Calculations on CaMoON2 (P1) with r2SCAN yield a distance to the next valence band of 0.24 eV.
Calculations on tetragonal LiCuIn2Se4 (I-4, tetragonal) with r2SCAN+rVV10 yield a distance to the next valence band of 0.00 eV.
Calculations on hexagonal Ga2Se3 (P6_122, hexagonal) with r2SCAN+rVV10 yield a distance to the next valence band of 0.25 eV.
With r2SCAN, we obtain for K3PtH5 (P4/mbm) a distance to the next valence band of 0.15 eV.